DFT results

Experimentally, Li3N (P6/mmm) has a formation enthalpy of -164.6 kJ/mol (298 K).
Q: What does DFT (r2SCAN) give for the lithium nitride Li<sub>3</sub>N (#221)?
A: The ΔE<sub>f</sub> is -0.4 eV/atom.

Task: estimate the DFT (r2SCAN) result for Cu<sub>3</sub>SiS<sub>4</sub> (#121).
Answer: ΔE<sub>f</sub> -0.5 eV/atom

Q: What does DFT (r2SCAN) give for Sc<sub>4</sub>As<sub>3</sub>S (#65)?
A: The ΔE<sub>f</sub> is -1.8 eV/atom.

Task: estimate the hybrid DFT (HSE06) result for CeTh7O16 (Fm-3m).
Answer: ΔE<sub>f</sub> -4.0 eV/atom

Q: What does r2SCAN+rVV10 give for MgGaGeAs<sub>3</sub> (#9)?
A: The ΔE<sub>f</sub> is -0.4 eV/atom.

Task: estimate the DFT (r2SCAN) result for NaCaB<sub>4</sub>C<sub>4</sub> (#97).
Answer: ΔE<sub>f</sub> -0.2 eV/atom

Task: estimate the DFT-PBEsol result for Hf<sub>4</sub>Ta<sub>8</sub>BiSb<sub>2</sub>As (#25).
Answer: ΔE<sub>f</sub> -0.3 eV/atom

Q: What does DFT (r2SCAN) give for Al4SnSb2Se (I-42m)?
A: The ΔE<sub>f</sub> is -0.3 eV/atom.